Simulation summary

Formula & Symmetry & Method & Formation enthalpy [eV atom⁻¹] \\
\hline
orthorhombic ZrO$_{4}$Se & P2$_{1}$2$_{1}$2$_{1}$, orthorhombic & r2SCAN+D4 & -2.26 \\